compound, symmetry, functional, vibrational Helmholtz free energy at 50 K [meV per atom], vibrational Helmholtz free energy at 100 K [meV per atom], vibrational Helmholtz free energy at 200 K [meV per atom], vibrational Helmholtz free energy at 298 K [meV per atom], vibrational Helmholtz free energy at 600 K [meV per atom], vibrational Helmholtz free energy at 1000 K [meV per atom]
Heusler Cu2TiIn, Fm-3m, r2SCAN meta-GGA, 28, 24, 3, -28, -168, -413
DyCo2B2, #139, r2SCAN meta-GGA, 64, 62, 52, 35, -54, -229